Computed values

r2SCAN gives Sc$_3$VFe$_8$ (space group No. 160) an average Bader volume of Sc of 10.9 Å³, an average Bader volume of V of 13.6 Å³ and an average Bader volume of Fe of 15.5 Å³.
r2SCAN predicts that Au$_6$ZnGe$_2$ (space group No. 12) has an average Bader volume of Au of 20.0 Å³, an average Bader volume of Zn of 11.9 Å³ and an average Bader volume of Ge of 15.6 Å³.
r²SCAN+rVV10 gives ordered Cd$_{0.5}$Zn$_{0.5}$Te (space group No. 156) an average Bader volume of Cd of 23.8 Å³, an average Bader volume of Zn of 17.5 Å³ and an average Bader volume of Te of 42.0 Å³.
r2SCAN predicts that Ba6Mg5In (space group Immm) has an average Bader volume of Ba of 35.6 Å³, an average Bader volume of Mg of 45.6 Å³ and an average Bader volume of In of 53.3 Å³.
r2SCAN predicts that Ag8Ge (space group I4/mmm) has an average Bader volume of Ag of 17.2 Å³ and an average Bader volume of Ge of 17.8 Å³.
r2SCAN predicts that WFeSi (space group No. 216) has an average Bader volume of W of 15.2 Å³, an average Bader volume of Fe of 12.5 Å³ and an average Bader volume of Si of 14.1 Å³.
r2SCAN predicts that TiPd$_3$Au$_4$ (space group No. 71) has an average Bader volume of Ti of 9.6 Å³, an average Bader volume of Pd of 16.0 Å³ and an average Bader volume of Au of 18.0 Å³.
r2SCAN predicts that Cu$_2$MgSi$_4$O$_{12}$ (space group No. 2) has an average Bader volume of Cu of 9.0 Å³, an average Bader volume of Mg of 4.7 Å³, an average Bader volume of Si of 2.7 Å³ and an average Bader volume of O of 14.5 Å³.
r²SCAN+rVV10 predicts that Cs$_2$RhOCl$_5$ (space group No. 63) has an average Bader volume of Cs of 35.2 Å³, an average Bader volume of Rh of 12.1 Å³, an average Bader volume of O of 17.3 Å³ and an average Bader volume of Cl of 29.1 Å³.
r²SCAN+rVV10 gives C$_{12}$H$_{12}$N$_2$O$_6$ (space group No. 2) an average Bader volume of C of 8.9 Å³, an average Bader volume of H of 4.4 Å³, an average Bader volume of O of 17.0 Å³ and an average Bader volume of N of 12.9 Å³.
r²SCAN+U gives LaNiPuO6 (space group P-31c) an average Bader volume of La of 19.3 Å³, an average Bader volume of Ni of 8.8 Å³, an average Bader volume of Pu of 12.9 Å³ and an average Bader volume of O of 14.5 Å³.
r2SCAN gives KBe2AlF8 (space group R-3m) an average Bader volume of K of 23.6 Å³, an average Bader volume of Be of 1.3 Å³, an average Bader volume of Al of 3.0 Å³ and an average Bader volume of F of 16.2 Å³.
r2SCAN gives V$_2$W$_2$Mo$_3$ (space group No. 12) an average Bader volume of V of 10.9 Å³, an average Bader volume of W of 18.1 Å³ and an average Bader volume of Mo of 15.7 Å³.
r2SCAN predicts that Ba$_2$SrZn$_6$ (space group No. 191) has an average Bader volume of Ba of 29.3 Å³, an average Bader volume of Sr of 21.9 Å³ and an average Bader volume of Zn of 27.4 Å³.
r2SCAN gives YbCdPb (space group No. 189) an average Bader volume of Yb of 19.6 Å³, an average Bader volume of Cd of 25.5 Å³ and an average Bader volume of Pb of 36.1 Å³.
r2SCAN gives Hf3Pt12Au (space group P4/mmm) an average Bader volume of Hf of 11.3 Å³, an average Bader volume of Pt of 17.2 Å³ and an average Bader volume of Au of 16.3 Å³.